Simulation summary

We ran HSE06 ΔSCF on r2SCAN+rVV10 geometries on a surface Ga atom (bonded to 3 O, and to Cl of the adsorbate; 1.1 Å below the adsorbate-free surface's top heavy atom) beside reacted MoO2Cl2 (split into ClMoO2 (on O) and Cl (on Ga)) on amorphous InGaZnO4 with 6.9 OH per nm² (coverage 0.86 per nm²) (remark: its lab check passed, but had no case like this; one small patch, and a learned potential made the glass; the surface is metastable, as it has a lower form; other products may be lower) and found that its Ga 2p3/2 chemical shift referenced to the substrate's own Ga 2p3/2 line is 0.83 eV.
When the reaction O-H* + Y(MeCp)3 → O-Y(MeCp)2* + MeCpH (first ligand exchange) on α-cristobalite SiO2(101) with 4.9 Q3 silanols (single Si-OH) per nm² (A = 1.63 nm² per surface cell) is calculated with RPBE//r2SCAN+rVV10 (remark: not checked against measurements), the binding energy before reaction (negative if bound) is 0.25 eV, the E_rxn (separated products vs. separated reactants) is -0.18 eV, the ΔE_rxn from the separated reactants to the separated products, at the most favourable site found is -0.36 eV, the reaction energy ΔE, separated reactants → adsorbed products (before desorption) is -0.27 eV and the desorption energy of the gas-phase product is 0.08 eV.
We ran r2SCAN on an O atom (bonded to 2 In and 1 Ga; 3.27 Å from the defect) at interstitial H (charge +1; as a hydroxyl; nearest metals In at 2.4 Å, In at 2.6 Å, Ga at 2.7 Å, In at 3.1 Å and In at 3.3 Å) in a-In–Ga–Zn–O with cation ratio In:Ga:Zn = 2:2:1 (remark: not checked against measurements; a learned potential made the glass; includes a lasting rearrangement of the glass; without the cell's charged background, about 0.2 eV higher per unit of positive charge; with the core hole its sign may differ) and found that its initial-state O 1s core-level binding energy shift relative to the O average in the defect-free film is 0.41 eV and its defect-induced initial-state shift in the O 1s binding energy of the same atom is 0.10 eV.
When a free-standing (100) film of 7 cation layers cut from monoclinic (P21/c) ZrO2 (bare) is calculated with r2SCAN+rVV10 (remark: this method missed its lab check), the relative change in interlayer spacing from the bulk value for cation layers 1 and 2 (layer 1 at the face with the higher vacuum level) is -2.1 %, the relative change in interlayer spacing from the bulk value for cation layers 2 and 3 (layer 1 at the face with the higher vacuum level) is 0.3 %, the relative change in interlayer spacing from the bulk value for cation layers 3 and 4 (layer 1 at the face with the higher vacuum level) is -0.2 %, the relative change in interlayer spacing from the bulk value for cation layers 4 and 5 (layer 1 at the face with the higher vacuum level) is 0.0 %, the relative change in interlayer spacing from the bulk value for cation layers 5 and 6 (layer 1 at the face with the higher vacuum level) is -1.4 % and the relative change in interlayer spacing from the bulk value for cation layers 6 and 7 (layer 1 at the face with the higher vacuum level) is -1.7 %.
We ran RPBE on rescaled r2SCAN geometries on an unsupported 0.45-nm-thick nanosheet with (110) faces, made of Mo (Im-3m, #229) (2-atomic-layer film with current flowing along [1-1-1] at 300 K) (remark: not checked against measurements) and found that its ballistic Landauer conductance per unit width at μ − E_F = -0.2 eV is 9.97 G₀/nm, its ballistic Landauer conductance per unit width at μ − E_F = -0.1 eV is 10.1 G₀/nm, its ballistic Landauer conductance per unit width at μ − E_F = +0.1 eV is 10.3 G₀/nm and its ballistic Landauer conductance per unit width at μ − E_F = +0.2 eV is 10.5 G₀/nm.
We ran RPBE ΔSCF on r2SCAN+rVV10 geometries on an N atom (bonded to O and Co, and to Si and Ni of the surface) of intact adsorbed Co(CO)3(NO) on clean NiSi(010) slab (Miller indices referred to the Pnma cell with b shortest) (surface coverage 0.89 nm⁻²) (remark: its lab check passed, but had no case like this; the thin slab distorts; the surface is metastable, as it has a lower form; partly dissociated, with a bond stretched by over 18%; a bond of the surface opens) and found that its N 1s binding energy (referenced to the Fermi level, calibrated to one measured line) is 398.62 eV.
When HfO2:Cd (Pca2₁, 3.12% cation-site substitution, 1.56% of O sites vacant for charge balance) (cell and ions relaxed to zero stress, single Hf31CdO63 SQS cell, single-domain state, 1 along the long axis, 3 along P measured from the fluorite phase) is calculated with r2SCAN (remark: not checked against measurements), the elastic stiffness C44 is 90 GPa, the elastic stiffness C55 is 85 GPa and the elastic stiffness C66 is 124 GPa.
When Si substituting for Ni at the coincidence interface of NiAl(110) with two sheets of graphene (substituting on the most compressed Ni site, one solute atom per 1.04 nm², matched at 9:20 surface cells, rotated by 30°, graphene strained by 0.8% and -1.2%) is calculated with r2SCAN+rVV10 (remark: not checked against measurements; an idealized interface, with no sites tried inside the graphene; a lower, rearranged form isn't counted), the segregation energy relative to a substitutional site in bulk NiAl (negative = favorable segregation) is -0.58 eV.
When H in an interstitial position in wurtzite GaN (P63mc, #186) (charge state +1, free-carrier scattering neglected, defect concentration 1 × 10²⁰ cm⁻³, directionally averaged) is calculated with r2SCAN + T-matrix and Boltzmann transport (remark: this method missed its lab check on dopants that give free carriers; the defect's scattering is probably a little low; rough, as an atom is too loosely held to be harmonic), the phononic thermal conductivity k_ph at 200 K is 143 W m-1 K-1, the phononic thermal conductivity k_ph at 400 K is 80.8 W m-1 K-1 and the phononic thermal conductivity k_ph at 600 K is 59.4 W m-1 K-1.
When layered hexagonal GaN co-doped with 8.33 cat% Ca and 8.33 cat% Ti, held flat (unstressed, disorder represented by a single Ga40Ca4Ti4N48 quasirandom cell) is calculated with r2SCAN+rVV10, the volume per cation site is 22.85 Å^3 and the lattice constant ratio (c/a) is 1.366.
We ran rev-vdW-DF2 on AlH2(hfac) adsorbed on Cu(111) (hfac: hexafluoroacetylacetonate) (remark: this method missed its lab check; a bond is so stretched that an adsorbate may be little more than its pieces) and found that its adsorption energy, with more negative values meaning stronger binding is -1.40 eV and its formation energy referenced to solid Al and gas-phase H2O, CH4, HF and H2 is 7.39 eV.
We ran r2SCAN+rVV10 on the reaction SiH3(NiPr2) → SiH3* + NiPr2* (SiH3(NiPr2) = (diisopropylamino)silane) at a full inhibitor layer of butanethiol (bound by BuSH → C4H9* + S* + ½ H2; 2.7 per nm²) on clean W(110) (A = 1.48 nm² per cell) (remark: not checked against measurements; an unconfirmed saddle; the inhibitors move aside, over an unknown barrier) and found that its TS energy relative to separated reactants is 0.36 eV, its energy barrier with respect to the adsorbed state is 1.77 eV and its shift of the transition-state energy by the inhibitor, inhibited less uninhibited surface, each at its best site is 3.50 eV.
When the gas-phase complex formed between MoOF4 and cyclic OSiH2OSiH2 before they react to yield MoO(OSiH2OSiH2F)F3 (singlet; second reactant: a molecular model of a siloxane ring of two Si; surface modeled: silica) is calculated with PBE0-D3(BJ)//ωB97X-D3(BJ) (remark: not checked against measurements), the enthalpy change from the free reactants at 298 K is -71.2 kJ/mol.
When a free-standing 0.74 nm thick (111) film of NiAl (Pm-3m) (9 atomic layers, both faces Al-terminated, with 7.1 Cl atoms/nm² adsorbed in an ordered layer on the top face, 300 K, current along [1-21]) is calculated with r2SCAN (remark: not checked against measurements), the conductance per unit width in the ballistic limit is 8.34 G₀/nm, the conductance per unit cross-section in the ballistic limit is 0.869 ×10¹⁵ S/m², the ballistic conductance per unit area relative to bulk is 0.830, the conductivity relative to bulk at the same constant relaxation time is 0.776 and the ballistic conductance ratio G/G_clean (same crystallographic direction) is 0.919.
When an isolated pair of neutral Ne and Re atoms (lowest electronic state found, classical scattering by the repulsive part of the potential, by centre-of-mass energy) is calculated with scalar-relativistic MP2 (remark: not checked against measurements), the transport cross section at 100 eV is 3.33 Å² and the transport cross section at 300 eV is 1.97 Å².
We ran r2SCAN+rVV10//rev-vdW-DF2 on the scission of surface-bound PF into adsorbed F and P on the Si-terminated (011) plane of PtSi (Miller indices referred to axes with b < a < c) (remark: the same calculation in rev-vdW-DF2 missed its lab check) and found that its energy barrier for the surface reaction from the adsorbed initial state is 0.37 eV.
When gaseous Nb((CH3)3CN)(N(CH3)2)3 (10 Pa partial pressure, N2 buffer gas at 100 Pa) is calculated with unimolecular rate theory on r2SCAN-D4//PBE0-D3(BJ) (remark: the same calculation in ωB97M-V missed its lab check on main-group rates), the log10(k_max / s⁻¹) for total one-step unimolecular decomposition at 100 °C, with k_max an upper bound is -12.2, the log10(k_max / s⁻¹) for total one-step unimolecular decomposition at 200 °C, with k_max an upper bound is -6.4, the log10(k_max / s⁻¹) for total one-step unimolecular decomposition at 300 °C, with k_max an upper bound is -2.1, the log10(k_max / s⁻¹) for total one-step unimolecular decomposition at 400 °C, with k_max an upper bound is 1.1 and the lower-limit temperature for total one-step unimolecular decomposition at 0.01 s⁻¹ is 300 °C.
When an extra Y atom in hydrogenated amorphous silicon carbonitride (SiCN:H) with 39% H (charge +1, Fermi level at mid-gap, mean over cells' lowest sites) is calculated with r2SCAN+rVV10 on r2SCAN geometries (remark: not checked against measurements; the glass is a bond-switching model), the solution energy referenced to bulk Y is -1.10 eV and the solution energy relative to a free Y atom is -5.44 eV.
We ran LDA on Si-substituted rutile TiO2 (1 Si_Ti per 8-f.u. cell) (stress-free, space group C2/m, the ideal rutile cell's axes a ≤ b, single domain at 0 K and fixed strain) (remark: the same calculation in r2SCAN+rVV10 missed its lab check; undoped rutile TiO2 comes out much too soft) and found that its large-signal ε_r (E ∥ c, ±1 MV/cm) is 118, its field-induced polarization at 1 MV/cm along the c axis is 10.39 μC/cm2 and its c-axis energy storage density (ESD) at 1 MV/cm is 5.09 J/cm³.
We ran ωB97M(2)//PBE0-D3(BJ) on the gas-phase reaction Ir(MeCp)(cod) + NH3 → Ir(NH2)(cod) + MeCpH (cod: 1,5-cyclooctadiene) (remark: not checked against measurements; a species has a lower, rearranged form) and found that its molar enthalpy of reaction, Δ_rH_m, at 298 K is 253.6 kJ/mol.
When a Si atom (bonded to 4 O at 1.58 to 1.62 Å; 6.0 Å from the defect's centre; 3.4 Å into the amorphous SiO2 from the interface) at interstitial O (charge 0; 6.2 Å into the amorphous SiO2 from the interface) in a stack of amorphous SiO2 with an orthorhombic HfO2(100) overlayer is calculated with r2SCAN ΔSCF on HSE06 geometries (remark: atoms' shifts narrowly missed their lab check; one small model of the interface; the frozen core made Si's shifts 12% too large in test molecules), the Si 2p core-electron binding energy shift (ΔCEBE), zeroed at the interior average of the amorphous SiO2 film without the defect is 0.08 eV.
We ran DD-PBE0 on F on O's site in amorphous In-Zn oxide (In:Zn = 1:1) (at an O site originally bonded to In at 2.08 Å, In at 2.09 Å, In at 2.26 Å, In at 2.33 Å) (remark: a learned potential made the glass; not checked against measurements; one site in one model) and found that its reaction energy for filling the oxygen vacancy with ½F2 (charge state +2 → +1, Fermi level at the CBM, negative if favorable) is -4.35 eV.
When a Ga atom (bonded to 4 O; to 5 O without the defect; 1.90 Å from the defect) at an O vacancy (charge +2; the missing O was bonded to 1 Ga and 2 Zn; nearest metals Ga at 1.9 Å, Zn at 2.9 Å, Ga at 2.9 Å, Zn at 3.0 Å and Zn at 3.1 Å) in Ga-Zn-O in the amorphous phase (Ga:Zn at. ratio 2:1) is calculated with LAK on r2SCAN geometries (remark: such values missed their lab check; a learned potential made the glass), the NQCC C_Q for Ga-71 is 40.0 MHz.
We ran rev-vdW-DF2 on surface decomposition of SiI2* to SiI* + I* on the Si termination of NbSi2(10-12) (remark: this method missed its lab check) and found that its E_a,app (from the gas-phase reactant) is -2.35 eV.